First-principles data

We ran rev-vdW-DF2 on N₂* → 2 N* on NH-precovered Mo(110) (7.1 NH/nm²) (1.12 nm² of surface per periodic cell) (remark: this method missed its lab check on clean surfaces' barriers; the layer has a lower arrangement that the search missed; the layer rearranges into a higher form than its reference, and a lower one may exist; the search may have missed a lower arrangement of the layer; any barrier to entering the layer is left out) and found that its energy of the transition state relative to the gas-phase reactant is -0.45 eV.
When the elementary step NH₃* → NH₂* + H* on O-covered Ru(101̄5) with 8.9 preadsorbed O atoms per nm² (1.35 nm² of surface per periodic cell) is calculated with rev-vdW-DF2 (remark: this method missed its lab check on clean surfaces' barriers; the barrier may be too high, as the path starts above the reactants' lowest state; the layer rearranges into a higher form than its reference, and a lower one may exist; the search may have missed a lower arrangement of the layer; any barrier to entering the layer is left out), the energy of the transition state relative to the gas-phase reactant is 0.13 eV.
When *CH₃CH₂CH₂CH₃ → *CH₃CH₂CH₂CH₂ + *H over Rh(111) is calculated with RPBE//rev-vdW-DF2, the energy of the transition state relative to the gas-phase reactant is 1.22 eV.